Simulation summary

N_O + H near the interface of amorphous HfO2 on amorphous In3GaZn2O8, 0.5 Å into the amorphous In3GaZn2O8 from interface 1
functional: hybrid DFT (HSE06)
remark: one site in one model; a metastable level; the passivant doesn't stay bonded at the defect; includes a wider rearrangement of the stack; this method missed its lab check
E(+3/+2) − E_V, with E_V of amorphous In3GaZn2O8: 1.25 eV
E(+2/+1) − E_V, with E_V of amorphous In3GaZn2O8: 1.23 eV